When CuAg2Zn9 in P-1 is calculated with r2SCAN, the formation energy per atom is 0.01 eV per atom.